According to HSE06, Ba₂P (space group I4₁/amd, tetragonal) has a theoretical band-gap energy of 0.0 eV. According to HSE12, InTi₄ (space group Immm, orthorhombic) has a theoretical band-gap energy of 0.0 eV. At the HSE06 level, Pd₃Co (space group P4/mmm, tetragonal) ((001) in-plane biaxial strain of +2%) shows a theoretical band-gap energy of 0.0 eV. According to HSE06, GeSbSe3 (space group R3m) has a theoretical band-gap energy of 0.0 eV.